crystal	system	functional	remark	bare-surface work function Φ_0 [eV]
clean Ta-terminated θ-TaN(0001)	ordered monolayer of the carboxylic acid C5H10O2 (R-COOH → RCOO* + ½ H2, R = butyl), molecules packed at 3.84 per nm², 2 to a cell	r2SCAN+rVV10 on rev-vdW-DF2 geometries	not checked against measurements	5.24
bare Rh(111) surface	ordered monolayer of the thiol C12H23F3S (R-SH → RS* + ½ H2, R = 12,12,12-trifluorododecyl), molecules packed at 4.02 per nm², 1 to a cell	optB88-vdW on rev-vdW-DF2 geometries	not checked against measurements; noisy by about 0.05 eV	5.46
bare Ni(111) surface	ordered monolayer of the carboxylic acid C13H23F3O2 (R-COOH → RCOO* + ½ H2, R = 12,12,12-trifluorododecyl), molecules packed at 3.85 per nm², 1 to a cell	optB88-vdW on rev-vdW-DF2 geometries	not checked against measurements; noisy by about 0.05 eV	5.39
bare Au(111) surface	ordered monolayer of the carboxylic acid C12H22O2 (R-COOH → RCOO* + ½ H2, R = undec-10-enyl), molecules packed at 3.92 per nm², 2 to a cell	optB88-vdW on rev-vdW-DF2 geometries	not checked against measurements; noisy by about 0.05 eV; without the herringbone reconstruction	5.51
bare Pt(111) surface	ordered monolayer of the phosphonic acid C12H11O3P (R-PO(OH)2 → RPO3H* + ½ H2, R = biphenyl-4-yl), molecules packed at 5 per nm², 2 to a cell	optB88-vdW on rev-vdW-DF2 geometries	not checked against measurements; noisy by about 0.05 eV	5.98
clean RuAl(110)	ordered monolayer of the sulfonic acid C12H26O3S (R-SO3H → RSO3* + ½ H2, R = dodecyl), molecules packed at 3.99 per nm², 1 to a cell	optB88-vdW on rev-vdW-DF2 geometries	not checked against measurements; r2SCAN+rVV10's magnetism here may be an artefact; noisy by about 0.05 eV	4.92
bare Al(111)	ordered monolayer of the sulfonic acid C8H18O3S (R-SO3H → RSO3* + ½ H2, R = octyl), 4.84 molecules per nm², 1 per cell	BEEF-vdW on rev-vdW-DF2 geometries	not checked against measurements	4.32
bare Cu(110)	ordered monolayer of the amine C10H6F17N (R-NH2 → RNH2*, R = 1H,1H,2H,2H-perfluorodecyl), 3.19 molecules per nm², 2 per cell	optB88-vdW on rev-vdW-DF2 geometries	not checked against measurements; noisy by about 0.05 eV	4.78
clean RuO₂(110)	ordered monolayer of the sulfonic acid C4H10O3S (R-SO3H → RSO3* + H*, R = butyl, H* on a surface anion), molecules packed at 2.55 per nm², 1 to a cell	rev-vdW-DF2	not checked against measurements; r2SCAN+rVV10's magnetism here may be an artefact	5.68
clean TiN(100)	ordered monolayer of the sulfonic acid C8H18O3S (R-SO3H → RSO3* + ½ H2, R = octyl), molecules packed at 4.48 per nm², 2 to a cell	optB88-vdW on rev-vdW-DF2 geometries	not checked against measurements; noisy by about 0.05 eV	3.18
bare Mo(110) surface	ordered monolayer of the carboxylic acid C8H8O2 (R-COOH → RCOO* + ½ H2, R = benzyl), molecules packed at 4.09 per nm², 2 to a cell	optB88-vdW on rev-vdW-DF2 geometries	not checked against measurements; noisy by about 0.05 eV	4.85
bare Ag(111)	ordered monolayer of the phosphonic acid C2H7O3P (R-PO(OH)2 → RPO3H* + ½ H2, R = ethyl), 3.97 molecules per nm², 2 per cell	optB88-vdW on rev-vdW-DF2 geometries	not checked against measurements; noisy by about 0.05 eV	4.81
bare Re(0001) surface	ordered monolayer of the thiol C18H38S (R-SH → RS* + ½ H2, R = octadecyl), molecules packed at 5.08 per nm², 1 to a cell	optB88-vdW on rev-vdW-DF2 geometries	not checked against measurements; noisy by about 0.05 eV	5.25
clean ZrN(100)	ordered monolayer of the carboxylic acid C7H6O2 (R-COOH → RCOO* + ½ H2, R = phenyl), molecules packed at 4.77 per nm², 2 to a cell	optB88-vdW on rev-vdW-DF2 geometries	not checked against measurements; noisy by about 0.05 eV	2.71
bare Ir(111)	ordered monolayer of the phosphonic acid C11H23O3P (R-PO(OH)2 → RPO3H* + ½ H2, R = undec-10-enyl), 3.93 molecules per nm², 1 per cell	optB88-vdW on rev-vdW-DF2 geometries	not checked against measurements; noisy by about 0.05 eV	5.77
bare Ta(110)	ordered monolayer of the thiol C12H23F3S (R-SH → RS* + ½ H2, R = 12,12,12-trifluorododecyl), 3.72 molecules per nm², 2 per cell	optB88-vdW on rev-vdW-DF2 geometries	not checked against measurements; noisy by about 0.05 eV	4.99
bare CoSi2(111), ending in a Si-Co-Si trilayer	ordered monolayer of the carboxylic acid C9H18O2 (R-COOH → RCOO* + ½ H2, R = octyl), molecules packed at 5.47 per nm², 2 to a cell	BEEF-vdW on rev-vdW-DF2 geometries	not checked against measurements	5.36
bare β-Mo2N(001)	ordered monolayer of the carboxylic acid C13H26O2 (R-COOH → RCOO* + ½ H2, R = dodecyl), 5.54 molecules per nm², 1 per cell	rev-vdW-DF2	not checked against measurements; r2SCAN+rVV10's magnetism here may be an artefact	4.14
clean NiAl(110)	ordered monolayer of the phosphonic acid C8H19O3P (R-PO(OH)2 → RPO3* + H2, R = octyl), molecules packed at 3.46 per nm², 2 to a cell	r2SCAN+rVV10 on rev-vdW-DF2 geometries	not checked against measurements	4.88
bare Pd(111) surface	ordered monolayer of the phosphonic acid C8H19O3P (R-PO(OH)2 → RPO3H* + ½ H2, R = octyl), molecules packed at 3.81 per nm², 1 to a cell	optB88-vdW on rev-vdW-DF2 geometries	not checked against measurements; r2SCAN+rVV10's magnetism here may be an artefact; noisy by about 0.05 eV	5.58
bare Co(0001) surface	ordered monolayer of the thiol C12H10S (R-SH → RS* + ½ H2, R = biphenyl-4-yl), molecules packed at 3.17 per nm², 1 to a cell	optB88-vdW on rev-vdW-DF2 geometries	not checked against measurements; noisy by about 0.05 eV	5.23
bare Nb(110) surface	ordered monolayer of the carboxylic acid C9H18O2 (R-COOH → RCOO* + ½ H2, R = octyl), molecules packed at 3.72 per nm², 2 to a cell	rev-vdW-DF2	not checked against measurements	4.68